Computed values

compound, case, method, remark, result
"hydroxylated anatase TiO2(001), with 4.7 terminal OH per nm²", "surface Ti atom (bonded to 5 O, and to N of the adsorbate; 1.6 Å below the adsorbate-free surface's top heavy atom; one of 2 alike) beside intact adsorbed N2H4, coverage 0.78 per nm²", r2SCAN ΔSCF on r2SCAN+rVV10 geometries, "the real surface's full reconstruction is left out; its calibration, in a metal, may not carry over; less sure for a transition metal in a compound", BE(Ti 2p3/2) relative to E_vac of the surface prior to adsorption (single-line experimental calibration) 463.40 eV
clean TiN(100), "surface Ti atom (bonded to 5 N, and to Si of the adsorbate; 0.1 Å below the adsorbate-free surface's top heavy atom) beside reacted SiBr4 (split into Br3Si (on Ti) and Br (on Ti)), at a coverage of 0.86/nm²", r2SCAN ΔSCF on r2SCAN+rVV10 geometries, "its lab check passed, but had no case like this; its calibration, in a metal, may not carry over; other products may be lower", "E_B(Ti 2p3/2) (E_F = 0, calibrated to one experimental line) 454.79 eV"
clean W(110) surface, "Ti atom (in C4H12N2Ti; bonded to 2 N, and to 3 W of the surface) of the adsorbed product of the step Ti(NMe2)3* → Ti(NMe2)2* + NMe2* (earlier: Ti(NMe2)4 dissociates at its bond to NMe2), at a coverage of 0.88/nm²", PBEsol ΔSCF on r2SCAN+rVV10 geometries, "its lab check passed, but had no case like this; its calibration, in a metal, may not carry over; the product may have lower forms; less sure for a transition metal in a compound", "E_B(Ti 2p3/2) (E_F = 0, calibrated to one experimental line) 454.03 eV"
clean Pt(111) surface, "Ti atom (in C6H18N3Ti; bonded to 3 N, and to 3 Pt of the surface) of the adsorbed product of the step Ti(NMe2)4 → Ti(NMe2)3* + NMe2*, at a coverage of 0.94/nm²", PBEsol ΔSCF on r2SCAN+rVV10 geometries, "its lab check passed, but had no case like this; the program warned about the relaxation's electronic state; its calibration, in a metal, may not carry over; the product may have lower forms; less sure for a transition metal in a compound", "E_B(Ti 2p3/2) (E_F = 0, calibrated to one experimental line) 454.86 eV"